Calculations on the reaction Ru(tmm)(CO)3 → Ru(tmm)(CO)2* + CO (Ru(tmm)(CO)3 = tricarbonyl(trimethylenemethane)ruthenium) at a full inhibitor layer of methanesulfonic acid (bound by MeSO3H + OH* → CH3SO3* + H2O; 0.7 per nm²) on SiOCH, modeled as methylated amorphous SiO2 with 2.8 Si-CH3 and 1.4 OH per nm² (surface cell area 1.45 nm², p = 10 Pa) with transition-state theory on ωB97M-V//r²SCAN+rVV10 (remark: not checked against measurements; one patch of a glass that a learned potential made; the slab may have a lower form; with estimated vibrations) yield a Arrhenius activation energy of the reaction from the adsorbed state (250 °C) of 1.56 eV, a log10 of the rate constant of the reaction from the adsorbed state in s⁻¹ (250 °C) of -1.9, a log10 of the reverse rate constant in s⁻¹ (250 °C) of 9.5, a Arrhenius activation energy of desorption of the gaseous product (250 °C) of 0.21 eV, a log10 of the rate constant of desorption of the gaseous product in s⁻¹ (250 °C) of 12.0 and a log10 of the reaction probability per collision (250 °C) of -15.5.